First-principles data

Ti2AlC in P63/mmc, He migration by the interstitial mechanism, in the slowest direction, along [001]; PBEsol + harmonic transition-state theory on rescaled r2SCAN geometries and vibrations (remark: not checked against measurements); log₁₀ D (D in m²/s) at 100 °C: -57.3; log₁₀ D (D in m²/s) at 400 °C: -34.4; log₁₀ D (D in m²/s) at 800 °C: -23.8; apparent activation energy of the diffusion coefficient at 400 °C: 3.81 eV; log₁₀ of the diffusivity prefactor in m²/s at 400 °C: -5.9